Calculated properties

formula  symmetry  case  functional  result
TaMoS4 (tantalum molybdenum sulfide)  -  sheet, uniaxially strained in-plane by +1%, normal to a shortest lattice vector, remaining dimensions unchanged  DFT (PBEsol)  WF 5.99 eV
cubic PbTiO3  Pm-3m  -  B3LYP  calculated minimum direct energy gap 3.129 eV
ZrTi3Si4 (zirconium titanium silicide)  Pm  under biaxial strain of +2% in the (100) plane  DFT (PBEsol)  longest Si–X distance (X = first-shell neighbor) 2.890 Å; lattice strain perpendicular to the (100) planes -1.155 %
YInSc2O6 (yttrium indium scandium oxide)  R32  -  DFT (PBEsol)  ΔEf -3.03 eV/atom